DFT results

crystal & case & method & remark & out-of-plane differential permittivity averaged over fields from −1 to +1 MV/cm & out-of-plane induced polarization at 1 MV/cm [μC cm⁻²] & ESD (1 MV/cm, field normal to film) [J/cm³] \\
\hline
GdScO$_3$ with the perovskite structure & (111) epilayer, in-plane strain -2%, space group P21/c, pseudocubic a ≤ b ≤ c, monodomain, strain clamped, T = 0 K & GGA-PBEsol & not checked against measurements & 26.0 & 2.22 & 1.11 \\